Calculated properties

| compound | space group | case | functional | remark | result | expt. |
|---|---|---|---|---|---|---|
| hexagonal iron germanide | P6/mmm, No. 191 | - | HSE06 | - | DOS near E$_F$ (about ±0.4 eV) 0.308 states/eV per atom; spin polarisation in the vicinity of the Fermi level 4.40 %; maximum spin magnetic moment on a single atom 2.540 Bohr magnetons | ordered moment = 1.7 μB (hexagonal, for Fe, neutron diffraction) |
| LaAu$_2$Zn$_2$ | I4/mmm, No. 139 | magnesium on the zinc site, substitution level 1/10 | r2SCAN+SOC | - | DOS near E$_F$ (about ±0.4 eV) 0.531 states/eV per atom | - |
| Cs$_2$SnBrCl$_3$I$_2$ | Fmm2, No. 42 | - | SCAN+rVV10 | doubtful: it includes the strain energy of another functional's geometry | excess enthalpy over a mechanical mixture of I4/mmm Cs$_2$SnBr$_4$I$_2$ and I4/mmm Cs$_2$SnCl$_4$I$_2$ 2.606 meV per atom | - |
| Heusler FeCo$_2$Ga | - | gold on the iron site, substitution level 1/8 | AM05 | doubtful: it includes the strain energy of another functional's geometry | substitutional energy 1.40 eV | - |